formula  symmetry  method  result
orthorhombic ordered Cd0.2Zn0.8O  Cmc21, #36  r2SCAN  density 6.00 g/cm³; energy above competing phases 20 meV/atom; cohesive energy 3.66 eV/atom
Zr4TaN4  I4/m  r2SCAN  density 8.58 g/cm³; energy above competing phases 73 meV/atom; cohesive energy 7.21 eV/atom; states at Fermi level 0.28 per eV per atom